- InGaZnO4 (amorphous), O atom (bonded to 1 In, 1 Ga and 1 Zn; 3.90 Å from the defect) at interstitial H (charge +1; as a hydroxyl; nearest metals Zn at 2.5 Å, Ga at 2.5 Å, In at 2.6 Å, Zn at 2.6 Å and In at 2.9 Å): DFT-r2SCAN (remark: not checked against measurements; a learned potential made the glass; includes a lasting rearrangement of the glass; without the cell's charged background, about 0.2 eV higher per unit of positive charge; with the core hole its sign may differ) initial-state O 1s core-level binding energy shift relative to the O average in the defect-free film 0.04 eV, change in the atom's initial-state O 1s binding energy on introducing the defect 0.24 eV